DFT results

## Pd7Tl [I4/mmm]
PBEsol results
D(E) averaged from about 0.2 eV below to about 0.2 eV above EF: 1.370 states/eV per atom
GH: 46.47 GPa
polycrystalline Young's modulus (Hill): 128.6 GPa
C11: 215.2 GPa
C12: 172.2 GPa
C13: 166.3 GPa

## NbSnSeTe3 [P3m1]
r2SCAN-L results
D(E) averaged from about 0.2 eV below to about 0.2 eV above EF: 0.837 states/eV per atom

## B2 MnPd [Pm-3m], -2.4% biaxial strain in the (001) plane
HSE06 results
remark: not the ground state
D(E) averaged from about 0.2 eV below to about 0.2 eV above EF: 0.276 states/eV per atom
spin polarization near the Fermi level: -3.74 %
largest single-site spin moment (m_max): 4.469 μB
mean biaxial stress (tension positive): 0.427 GPa
measured: unstrained MnPd (CuAuI type, P4/mmm): ordered moment 4.4 μB (for Mn, 298 K, neutron diffraction)

## Sc2HfS4 [Cmmm]
r2SCAN results
D(E) averaged from about 0.2 eV below to about 0.2 eV above EF: 0.417 states/eV per atom

## TaZrWMo [P4mm]
LDA results
D(E) averaged from about 0.2 eV below to about 0.2 eV above EF: 1.115 states/eV per atom
avg. Fermi velocity vF: 5.014 10⁵ m/s

## Er2BiTe [R-3m]
r2SCAN results
remark: doubtful: the cell isn't fully relaxed
D(E) averaged from about 0.2 eV below to about 0.2 eV above EF: 3.073 states/eV per atom
avg. Fermi velocity vF: 0.623 10⁵ m/s
spin polarization near the Fermi level: -93.62 %
largest single-site spin moment (m_max): 2.611 μB

## NiCuIn4 [P4/mmm], using the NiAuIn4 cell parameters
LDA results
D(E) averaged from about 0.2 eV below to about 0.2 eV above EF: 0.372 states/eV per atom

## CuPdAs [P4/nmm], using the RhPdAs cell parameters
LDA results
D(E) averaged from about 0.2 eV below to about 0.2 eV above EF: 0.450 states/eV per atom

## Mo3W5 [I-4m2]
r2SCAN+SOC results
D(E) averaged from about 0.2 eV below to about 0.2 eV above EF: 0.446 states/eV per atom

## SrCaLa2Rh [P4/mmm]
r2SCAN+SOC results
D(E) averaged from about 0.2 eV below to about 0.2 eV above EF: 0.847 states/eV per atom

## SrPd [Cmcm]
SG4 results
D(E) averaged from about 0.2 eV below to about 0.2 eV above EF: 0.290 states/eV per atom
avg. Fermi velocity vF: 3.570 10⁵ m/s

## TiCu [Pmma]
r2SCAN results
D(E) averaged from about 0.2 eV below to about 0.2 eV above EF: 0.706 states/eV per atom
avg. Fermi velocity vF: 2.932 10⁵ m/s
spin polarization near the Fermi level: 24.97 %
largest single-site spin moment (m_max): 0.660 μB